## MoI₄→SiCl₄→H₂ thermal ALD of MoSi₂ on Mo/Si-terminated tetragonal MoSi₂ (110), doses: 10 Pa for 2 s then 100 Pa for 10 s then 100 Pa for 10 s, with 5 s purges
a mean-field microkinetic model on RPBE//rev-vdW-DF2 (worse than guessing on published processes) results
remark: this model missed its lab check; growth from the precursor alone may be false; unlimited, CVD-like growth from an endless supply of gas, off the film's composition
net Mo growth per cycle (400 °C): 22 atoms/nm²
net Si growth per cycle (400 °C): 3.1 atoms/nm²